InSnSb (#156) (+1.5% uniaxial deformation along [0001]) was studied in LDA (remark: doubtful), where its total energy per atom referenced to zero strain equals 0.991 meV atom⁻¹.

Within r2SCAN+rVV10+SOC, AcZn2VN4 (I-42m) (+2% uniaxial strain along [001], other dimensions held) is found to have a total energy per atom referenced to zero strain of 2.394 meV atom⁻¹ and a uniaxial stress σ (positive in tension) of 2.839 GPa.

R-Nb2O5 (C2/m) (+2% uniaxial strain along [010]) was studied in PBEsol, where its total energy per atom referenced to zero strain equals 3.686 meV atom⁻¹ and its uniaxial stress σ (positive in tension) equals 4.318 GPa.

smithsonite (zinc carbonate) (under biaxial strain of -1% in the (11-20) plane) was studied in PBEsol, where its total energy per atom referenced to zero strain equals 1.264 meV atom⁻¹ and its ⟨σ∥⟩ (tension positive) equals -2.211 GPa.

Cd5SSeTe3 (#160) (-0.8% uniaxial deformation along [0001]) was studied in PBEsol, where its total energy per atom referenced to zero strain equals 0.342 meV atom⁻¹ and its uniaxial stress σ (positive in tension) equals -0.441 GPa.

InGaAl3N5 (#160) (under biaxial strain of +1.5% in the (0001) plane) was studied in PET-OMAD-S (machine-learned potential), where its total energy per atom referenced to zero strain equals 6.141 meV atom⁻¹ and its ⟨σ∥⟩ (tension positive) equals 5.518 GPa.

hafnium germanate (#65) (under biaxial strain of +3% in the (001) plane, other dimensions fixed) was studied in WC, where its total energy per atom referenced to zero strain equals 26.70 meV atom⁻¹ and its ⟨σ∥⟩ (tension positive) equals 11.75 GPa.

Within r2SCAN, B2NAs (P-4m2) (+1.6% uniaxial strain along [001], other dimensions held) is found to have a total energy per atom referenced to zero strain of 3.323 meV atom⁻¹ and a uniaxial stress σ (positive in tension) of 7.230 GPa.